First-principles data

Q: What does HSE06 give for LiAgPdH2 (#63)?
A: The computed band gap is 0.00 eV.